At the r²SCAN level, tetragonal Ac₂O₂Te in I4/mmm, no. 139 shows a field gradient Vzz (Ac) of 22.7 ×10²¹ V/m², a field gradient's asymmetry (Ac) of 0.00, a field gradient Vzz (O) of 0.59 ×10²¹ V/m², a field gradient's asymmetry (O) of 0.00, a quadrupole coupling size (O) of 0.367 MHz and a highest NQR line (O) of 0.110 MHz.
According to r²SCAN, tetragonal Ca₂NiRhSi₂ in P4̄m2, no. 115 has a states at the Fermi level of 0.59 per eV per atom.
According to r²SCAN, BaPdIn2Si in I4mm has a field gradient Vzz (Si) of -1.16 ×10²¹ V/m² and a field gradient's asymmetry (Si) of 0.00.
At the r²SCAN level, orthorhombic W₅MnIr₆ in Immm, no. 71 shows a mean Bader basin volume (W) of 13.1 Å³, a mean Bader basin volume (Mn) of 9.9 Å³ and a mean Bader basin volume (Ir) of 16.9 Å³.
At the r2SCAN+rVV10 level, triclinic C₈H₆BrIN₂O₃ in P1̄, no. 2 shows an electrons per atom (filled shells, N 2p) of 2.8, a band centre from the valence band top (filled shells, N 2p) of -6.75 eV, an electrons per atom (filled shells, I 5p) of 4.8, a band centre from the valence band top (filled shells, I 5p) of -1.55 eV, an electrons per atom (filled shells, Br 4p) of 4.9 and a band centre from the valence band top (filled shells, Br 4p) of -2.23 eV.
According to HSE, triclinic C₁₄H₁₃N₃OS in P1̄, no. 2 has a calculated band gap of 3.43 eV.
At the r2SCAN+rVV10 level, rhombohedral In₂HfI₆ in R3̄, no. 148 shows a shear modulus of 4.9 GPa, a Young's modulus of 13.1 GPa, a Poisson ratio of 0.35, a density of 5.42 g/cm³, a hydrostatic bulk modulus of 13.7 GPa and a universal anisotropy index of 3.2.
At the r2SCAN+rVV10 level, triclinic MgHgSe₂ in P1, no. 1 shows a distance to the next valence band of 0.05 eV.
According to r²SCAN, Li4Ca3Sn2N6 in C2/m has a field gradient Vzz (Li) of 0.29 ×10²¹ V/m², a field gradient's asymmetry (Li) of 0.26, a quadrupole coupling size (Li) of 0.281 MHz, a highest NQR line (Li) of 0.142 MHz, a field gradient Vzz (Sn) of 18.4 ×10²¹ V/m² and a field gradient's asymmetry (Sn) of 0.78.
At the HSE level, trigonal KBaScF₆ in P3̄1c, no. 163 shows a calculated band gap of 8.81 eV.
At the r²SCAN level, monoclinic Cu₃Sn(PO₄)₄ in Pm, no. 6 shows a volume of 12.4 Å³/atom.
At the r2SCAN+rVV10 level, monoclinic C₁₂H₈Cl₂N₂ in P2₁/c, no. 14 shows an electrons per atom (filled shells, Cl 3p) of 5.1 and a band centre from the valence band top (filled shells, Cl 3p) of -3.24 eV.
According to r²SCAN, hexagonal YPt₂Al in P6₃/mmc, no. 194 has a resistivity times mean free path along worst axis of 14.1 ×10⁻¹⁶ Ω m².
According to r²SCAN, monoclinic BaCa₂F₈ in C2/m, no. 12 has a hole mass (along b) of 2.5 m_e, a hole mass (at 13° from the normal to the ab plane) of 13 m_e and a hole mass (at 13° from a) of 16 m_e.
At the r2SCAN+rVV10 level, orthorhombic Ho₅PdSb₂ in Pnma, no. 62 shows a quadrupole coupling size (Sb) of 73.3 MHz and a highest NQR line (Sb) of 20.0 MHz.
At the r²SCAN level, tetragonal Sr₃YAg₄ in P4/mmm, no. 123 shows a states at the Fermi level of 0.84 per eV per atom.
According to HSE, orthorhombic La₂SnO₂Se₃ in Pnma, no. 62 has a calculated band gap of 2.04 eV.
At the r²SCAN level, orthorhombic Pd₅AgP₂ in Immm, no. 71 shows a colour CIELAB (L*) of 78, a colour CIELAB (a*) of 1, a colour CIELAB (b*) of 9 and a colour CIELAB (C*) of 10.
At the r²SCAN level, K3PO3Se in P21/m shows a volume of 20.6 Å³/atom.
According to r²SCAN, orthorhombic Sr₂Ag₄Al₃ in Fmmm, no. 69 has a width of hyperbolic range of 0.00 eV and a mean interband ε2 from 800 to 2500 nm of 41.
At the r²SCAN level, Sc4Rh2InGa in R-3m shows a formation energy of -0.75 eV/atom.
According to r2SCAN+U, Ag3Ni3PtO8 in C2/m has a plasma frequency of 1.78 eV, a rms Fermi velocity of 2.54 ×10⁵ m/s, a resistivity times mean free path of 41.1 ×10⁻¹⁶ Ω m², a lowest plasma frequency of 1.55 eV, a highest plasma frequency of 1.94 eV and a resistivity times mean free path along best axis of 36.3 ×10⁻¹⁶ Ω m².
According to r²SCAN, cubic MnRuIrSn in F4̄3m, no. 216 has a volume of 15.2 Å³/atom.
According to r²SCAN, Y2ScMgC in P4/mmm has a unscreened plasma energy of free electrons of 2.16 eV, a least unscreened plasma energy over polarisations of 1.82 eV, a lowest plasmon of 12.25 eV, a sunlight absorbed by an opaque piece of 54 %, a daylight through a 10 nm film of 30 % and a width of hyperbolic range of 0.00 eV.
According to r²SCAN, orthorhombic Y₂NiRh₂Si₃ in Amm2, no. 38 has a width of hyperbolic range of 0.00 eV and a mean interband ε2 from 800 to 2500 nm of 32.
According to HSE, CsFeO2 in Fd-3m has a calculated least direct gap of 5.07 eV.
At the r²SCAN level, Ba4GaSn3 in Pmm2 shows a states at the Fermi level of 0.39 per eV per atom.
At the r2SCAN+rVV10 level, orthorhombic BaPd₂Sb in Pmmn, no. 59 shows a bulk modulus of 57 GPa.
According to r2SCAN+rVV10, rhombohedral Y₂SnSe in R3̄m, no. 166 has a mean interband ε2 from 800 to 2500 nm of 14.
At the r²SCAN level, ScPt2 in Pnma shows a formation energy of -1.18 eV/atom.
At the r2SCAN+rVV10 level, orthorhombic RaDyAgTe₃ in Cmcm, no. 63 shows an electron mass (along a) of 0.30 m_e, an electron mass (along b) of 0.79 m_e and an electron mass (along c) of 0.93 m_e.
At the r²SCAN level, tetragonal Ag₂BeSnS₄ in I4̄, no. 82 shows a hole mass (in the ab plane) of 1.4 m_e and a hole mass (along c) of 1.3 m_e.